Calculated properties

## rutile TiO$_2$ with 1 Ti replaced by Mg and 1 oxygen vacancy in a supercell of 8 formula units, most energetically favorable configuration examined, (001) film with +2% biaxial misfit strain, symmetry Cm, ideal rutile parent-cell axes a ≤ b, constant-strain monodomain response at 0 K
LDA results
remark: the same calculation in r2SCAN+rVV10 missed its lab check; functionals disagree on whether it's polar; r2SCAN+rVV10 missed a lab check of how strain shifts anatase's soft mode; undoped rutile TiO2 comes out much too soft
induced polarization along the film normal at E = 1 MV/cm (softer bias polarity): 9.07 μC/cm2
energy stored per unit volume at a through-thickness field of 1 MV/cm of the softer polarity: 4.38 J/cm³

## the aqueous equilibrium [Cd(H2O)7]²⁺ + C2H7NO ⇌ [Cd(C2H7NO)(H2O)4]²⁺ + 3 H2O, ligand, in any protonation state: ethanolamine
PBE0-D3(BJ)/SMD//B3LYP-D4 with no outer waters results
remark: the same calculation in ωB97M-V/SMD missed its lab check; the method's mean absolute error on like measurements is 8.8 log units
log₁₀ K$_{bind}$ (25 °C): 8.6

## the reaction H2O* → OH* + H* on Al/Ni-terminated NiAl(110) precovered with 10.7 O per nm², 0.94 nm² cell
optB88-vdW//rev-vdW-DF2 results
remark: the same calculation in rev-vdW-DF2 missed its lab check on clean surfaces' barriers; the barrier may be too high, as the path starts above the reactants' lowest state; the surface itself rearranges; any barrier to entering the layer is left out
E$_{TS}$ − E(gas-phase reactant): -0.09 eV

## TiBr$_4$ in the solid state, molecular crystal, space group Pa-3, 8 formula units per primitive cell
PBE0-D4//rev-vdW-DF2 results
remark: the same calculation in rev-vdW-DF2 missed its lab check on differences between like compounds; melting and decomposition are ignored
log₁₀[p$_{vap}$(-50 °C)/Pa]: -2.5
log₁₀[p$_{vap}$(0 °C)/Pa]: 0.5
log₁₀[p$_{vap}$(25 °C)/Pa]: 1.6
log₁₀[p$_{vap}$(50 °C)/Pa]: 2.5
temperature at which the vapour pressure of the solid reaches 1 Torr: 313 K

## gas-phase dissociative ionization e⁻ + SiF2(OEt) → SiF(OEt) + F⁺ + 2 e⁻
r2SCAN-D4//ωB97X-D3(BJ) results
remark: not checked against measurements
0 K thermochemical limit for the reaction: 22.29 eV

## gas-phase ligand exchange WH2Cp2 + AlCl3 → WH2CpCl + AlCpCl2
ωB97X-D3(BJ) results
length of the newly formed W–Cl bond in the first product: 2.25 angstrom
first-product Mayer bond order for the newly created W–Cl bond: 1.12
Hirshfeld atomic charge of tungsten in product 1: 0.28 e
r(Al–C) for the bond formed in the second product: 2.19 angstrom
Al–C Mayer bond order in the second product (new bond): 2.18
Hirshfeld charge at the Al center of the second product: 0.46 e

## the reaction Al(CH3)3Cl* + RuCl3* → Al(CH3)2Cl* + Ru(CH3)Cl3* on Al-terminated RuAl(100)
harmonic transition-state theory on rev-vdW-DF2 results
remark: this method missed its lab check on barriers; close to its periodic image, so may depend on the cell's size; the barrier may be far too high, as the path may not begin at the reactant's lowest pose; only an estimate, as no saddle converged
log10 k$_b$ (s⁻¹ per site, unit coverages) at 300 °C: -1.4

## α-cristobalite SiO$_2$(101) surface with 4.9 single silanol groups/nm², reaction O-AlCl2* + OH → O-AlCl(OH)* + Cl (ligand's substitution by a radical; following O-H* + AlCl3 → O-AlCl2* + HCl; the grafted Al is bonded to one O and one OH of the surface), in-plane supercell area of 1.63 nm²
r2SCAN+rVV10 results
remark: so low a frequency is only rough
lower limit of the transition-state imaginary vibrational frequency: 89 cm^-1